Calculated properties

compound & symmetry & system & method & remark & result \\
\hline
F on O's site in amorphous Ga-Zn oxide (Ga:Zn = 1:2) & - & at an O site originally bonded to Zn at 1.95 Å, Zn at 1.97 Å, Zn at 2.00 Å, Zn at 2.02 Å & HISS & a learned potential made the glass; not checked against measurements; one site in one model; one of its charges may have a lower form; includes a lasting rearrangement of the glass & transition level below conduction band (+1/-1) -0.83 eV \\
a single Fe adatom on monolayer 1T-PtSe2 & - & - & GGA-PBEsol & the same calculation in r2SCAN+rVV10 missed its lab check on metal adatoms & adsorption energy from the free atom (negative if bound) -2.828 eV \\
interfacial Al dangling bond backed by three N, with H added, in Si3N4 on the polar faces of Al0.25Ga0.75N & - & within Al0.25Ga0.75N at 0.7 Å from interface 1, formed by Si3N4 and the metal-polar (0001) surface of Al0.25Ga0.75N & HSE & one site in one model; a lower structure may be missing; not checked against measurements & binding energy (positive if bound) relative to interstitial H 5.8 Å into the Al0.25Ga0.75N (Fermi level at mid-gap of Al0.25Ga0.75N) 0.10 eV; binding energy (positive if bound) relative to interstitial H 5.8 Å into the Al0.25Ga0.75N (Fermi level at the CBM of Al0.25Ga0.75N) 2.37 eV \\
alpha-quartz GeO2 & P3121 & Mg on Ge's site, charge -1, spin 1/2, about C2 symmetry, nucleus: Ge with 4 O at 1.73 to 1.74 Å, 4.43 Å from the atom with the most spin, mean of 2 alike & PBEsol on HSE06 geometries & the isotropic part lacks core polarization & isotropic ⁷³Ge hyperfine coupling a 0.68 MHz; axial ⁷³Ge hyperfine coupling b (A∥ = a + 2b) 0.01 MHz \\
heavily doped GaAs (F-43m) with 3.12% substitution of Ga by Hg ([Hg] = 6.9×10²⁰ cm⁻³) & - & periodic charge-neutral doping, pristine r2SCAN lattice constants, SOC not included & LAK on r²SCAN geometries & not checked against measurements & Fermi level below the valence band edge (undoped host with as many holes in rigid bands) 0.222 eV; density of states at the Fermi level (undoped host with as many holes in rigid bands) 4.9e+21 per eV per cm³ \\
ruthenium dioxide & P4_2/mnm & rutile-type, [001] shear of (010) planes, otherwise stress-free & RPBE & not checked against measurements; in r2SCAN an instability sets in before the peak; the crystal gives way abruptly & engineering shear strain at the peak stress 24.5 % \\
O vacancy near the interface of amorphous SiO2 on monolayer MoS2 & - & site in the amorphous SiO2 film, 4.1 Å off interface 1, CN = 2 (Si) & HISS & one site in one model; one charge is only metastable; the same calculation in HSE06 missed its lab check & transition level above valence band of monolayer MoS2 (+1/0) -1.75 eV \\
Y- and V-codoped o-ZrO2 (Pca2₁), Y at 3.12% and V at 3.12% of the cation sublattice & - & 0 GPa, one Zr30YVO64 quasirandom supercell, lowest of the unconstrained ferroelectric switching paths found, 32 formula units & r²SCAN & not checked against measurements & switching barrier 16.7 meV per formula unit \\
pre-reactive complex for gas-phase ligand exchange between TiHI3 and AlH3 to form TiH2I2 and AlH2I & - & singlet state & ωB97X-D3(BJ) & - & Al-I distance (bond that the reaction forms) 4.09 Å; Al-I Mayer bond order (bond that the reaction forms) 0.00 \\
Ni on Si's site near the interface of pseudomorphic Si0.75Ge0.25 on Si(001) & - & depth 1.9 Å in Si (interface 1), site coordinated by 4 Si & TASK & one site in one model; shallow levels aren't counted & stable charge with the Fermi level at the VBM of Si0.75Ge0.25 0.00 e; stable charge with the Fermi level at the CBM of Si0.75Ge0.25 -2 e \\
amorphous In-Ga-O with In:Ga = 2:1 & - & Ga atom (bonded to 5 O; 3.19 Å from the defect) at interstitial H (charge -1; as a hydroxyl; nearest metals In at 2.4 Å, In at 2.5 Å, In at 2.5 Å, In at 2.9 Å and Ga at 3.2 Å) & HSE06 on r²SCAN geometries & such values missed their lab check; a learned potential made the glass; it may ionize in a larger cell; metals trap two of the electrons, and in HSE06 such forms are almost never as stable as charge +1; includes a lasting rearrangement of the glass & quadrupole coupling C_Q of ⁷¹Ga -14.0 MHz \\
wurtzite AlN & P63mc & Ge on Al's site next to a vacancy of Al, charge -1, spin 1/2, about Cs symmetry, nucleus: Ge with 4 N at 1.79 to 1.91 Å, part of the defect, 4.9 Å from the atom with the most spin & r²SCAN on HSE06 geometries & - & quadrupole coupling eQVzz/h of ⁷³Ge 38.3 MHz; net spin on the atom (in its Voronoi cell) 0.001 electrons \\
isolated slab with 8 metal-atom layers built from bulk ferroelectric Pca21 ZrO2 in the (101) orientation & - & polar c axis, 37 Å² surface cell with 4 H2O adsorbed per face and 1 H⁺ moved from the P+ face to the P− face & one-shot HSE06 on r²SCAN+rVV10 orbitals and geometries & not checked against measurements & energy relative to the bulk monoclinic (P21/c) phase and free H2O at 0 K -24.7 meV per cation \\
amorphous Ga-Zn-O with Ga:Zn = 2:1 & - & Zn atom (bonded to 4 O; 2.44 Å from the defect) at interstitial H (charge +1; as a hydroxyl; nearest metals Zn at 2.4 Å, Zn at 2.5 Å, Ga at 2.6 Å, Zn at 2.7 Å and Ga at 3.0 Å) & r²SCAN & not checked against measurements; a learned potential made the glass; includes a lasting rearrangement of the glass; without the cell's charged background, about 0.2 eV higher per unit of positive charge; with the core hole its sign may differ & initial-state Zn 1s binding-energy shift (relative to its element's mean in the defect-free film) 0.41 eV; initial-state Zn 1s binding-energy shift (relative to the same atom without the defect) 0.15 eV \\
hydrogen-passivated Si0.5Ge0.5(100)-2×1 surface with a single H bonded to every dimer atom & - & etch step (*Ge)2(*SiH)Ge• + CHF3(g) → (*Ge)2(*SiH)GeF + CHF2(g) (the dangling bond taking F from CHF3), A_cell = 1.22 nm² & r²SCAN+rVV10 & one random arrangement of the alloy & length of the new Ge-F bond in the product 1.77 Å \\
bare Cu(111) surface & - & surface Cu atom (bonded to 9 Cu, and to S of the adsorbate; level with the adsorbate-free surface's top heavy atom) beside intact adsorbed SF4, surface coverage 1.14 nm⁻² & RPBE ΔSCF on r²SCAN+rVV10 geometries & its lab check passed, but had no case like this & core-level Cu 2p3/2 binding energy (from the Fermi level, calibrated to one measured line) 933.01 eV; core-level Cu 2p3/2 binding-energy shift (relative to the substrate's own line) 0.20 eV \\
otherwise H-covered Si(001)-2×1 & - & band of the antisymmetric Ge-H stretch of GeH3 bonded to Ge (2 modes per cell) at the reacting site before the step GeH3* → GeH* + H2(g) (at the two atoms of one dimer (Ge-GeH3 and Ge-H)), 2.4 nm² cell & rev-vdW-DF2 & not checked against measurements & infrared intensity (per cell, field normal to the surface) 7.3 km/mol \\
aqueous-phase water attack that cleaves the Si-O bond of a low-k carbon-doped oxide model (the Si(CH3)2(OH)-OH cluster) & - & direct reaction in pure water with no adduct, 3 more waters included explicitly, alternative to the lowest route found & DLPNO-CCSD(T)/CBS//B3LYP-D4 plus ωB97M-V/SMD solvation & this method missed its lab check & Gibbs energy barrier at 25 °C (largest rise from the reactants or any minimum reached first) 146.2 kJ/mol \\
decomposition of AlCl3* to AlCl2* + Cl* over Al/Sc-terminated Al3Sc(111) in the presence of coadsorbed N(CH3)2 (4.3 nm⁻²) & - & slab cell with a surface area of 1.16 nm² & harmonic transition-state theory on optB88-vdW//rev-vdW-DF2 & the same calculation in rev-vdW-DF2 missed its lab check on clean surfaces' barriers; the layer rearranges into a higher form than its reference, and a lower one may exist; the saddle has no imaginary mode on a rigid slab; the surface itself rearranges; may be too fast, as any rise to the separated fragments isn't counted & log10 of the forward rate constant in s⁻¹ (200 °C) 8.2; log10 of the forward rate constant in s⁻¹ (300 °C) 8.8; log10 of the forward rate constant in s⁻¹ (400 °C) 9.2 \\
reaction 1/2 [ScBr3]2(g) + 4 SiCl4(g) + 7/2 H2(g) → ScSi(s) + 3 SiBrCl3(g) + 7 HCl(g) & - & - & RPBE//rev-vdW-DF2 & this method missed its lab check, putting depositions too far uphill & electronic reaction energy 6.44 eV; reaction free energy with each gas at 1 bar (200 °C) 4.83 eV; reaction free energy with each gas at 1 bar (300 °C) 4.49 eV; reaction free energy with each gas at 1 bar (400 °C) 4.16 eV \\
clean MgO(100) slab & - & C atom (bonded to O and Mo; one of 5 alike) of intact adsorbed Mo(CO)6, surface coverage 0.71 nm⁻² & r²SCAN ΔSCF on r²SCAN+rVV10 geometries & not checked against measurements; a bond of the surface opens & initial-state part of the C 1s shift (relative to C bonded to O and Mo in gaseous hexacarbonylmolybdenum) -1.10 eV \\
first intermediate in the aqueous cleavage of the Ge-N bond of GeF3-NH2 (a cluster model of the oxidised surface of a nitride of Ge) by HF2⁻ & - & 3 further explicit waters, etchant at 1 mol/L, associative path; at this point: adduct & ωB97M-V/SMD//B3LYP-D4 & - & Ge-N Wiberg bond order (bond to the leaving group) 0.84; intrinsic atomic orbital charge on the central Ge 1.83 e; intrinsic atomic orbital charge on the leaving N -0.96 e; Ge-O Wiberg bond order (new bond) 0.56 \\
amorphous In-Ga-O with In:Ga = 1:1 & - & 12 non-hydroxyl O atoms (those within 4 Å of the defect) at interstitial H (charge +1; as a hydroxyl; nearest metals Ga at 2.4 Å, Ga at 2.5 Å, In at 2.6 Å, In at 2.6 Å and In at 2.7 Å) & r²SCAN & not checked against measurements; a learned potential made the glass; without the cell's charged background, about 0.2 eV higher per unit of positive charge & mean initial-state O 1s binding-energy shift (relative to the same atoms without the defect) 0.14 eV \\
decomposition of SiH3CH3* to CH3* + SiH3* on t-WSi2(112) with Si termination and a precoverage of 18.5 W/nm² & - & slab cell with a surface area of 1.24 nm² & optB88-vdW//rev-vdW-DF2 & the same calculation in rev-vdW-DF2 missed its lab check on clean surfaces' barriers; an adsorbed state may be short-lived; it may split as it lands; the layer is metastable; only an estimate, as no saddle converged; further bonds break past the saddle & activation barrier from the adsorbed reactant 0.10 eV \\